Computed values

[DFT-r2SCAN] BaCaCu8Sb4 (C2/m): average Sb-site bond length (4 nearest neighbors) = 2.605 Å
[DFT-r2SCAN] In3Al2Ga2Sb2As5 (Cm): average Sb-site bond length (4 nearest neighbors) = 2.732 Å
[DFT-PBEsol] Sb3GaPAs3 (Cm): average Sb-site bond length (4 nearest neighbors) = 2.781 Å
[DFT-r2SCAN] Ga5AlSb4As2 (Cm): average Sb-site bond length (4 nearest neighbors) = 2.643 Å